Computed values

Al (Fm-3m), interstitial O, 108-site supercell by r²SCAN (remark: not checked against measurements) → energy by which it is favoured over off-centre substitutional O on the Al site (bulk reservoir for any replaced atom) 0.64 eV
cubic Cu (Fm3̄m), Cl substitutional, 108-atom host supercell by r²SCAN (remark: not checked against measurements) → stabilisation energy ΔE with respect to interstitial chlorine (any substituted host atom moved to the bulk) 2.42 eV
Rh (Fm-3m), interstitial O, 108-site supercell by r²SCAN (remark: not checked against measurements) → energy by which it is favoured over off-centre substitutional O on the Rh site (bulk reservoir for any replaced atom) 0.26 eV
hexagonal Ru (P6₃/mmc), N interstitial, 96-atom host supercell by r²SCAN (remark: not checked against measurements) → energy by which it is favoured over off-centre substitutional N on the Ru site (bulk reservoir for any replaced atom) 1.57 eV